With DFT-PBE, we obtain for Hf2SnS5 (C2/m) (no spin) a heat of formation of -1.28 eV per atom.
With r2SCAN+U, we obtain for Ni9Al2O12 (C2/m) a heat of formation of -1.66 eV per atom.
With DFT-r2SCAN, we obtain for orthorhombic CaLa2B2N4 (Immm) a heat of formation of -1.39 eV per atom.
With DFT-PBEsol, we obtain for ScZrN2 (P4/mmm) a heat of formation of -2.05 eV per atom.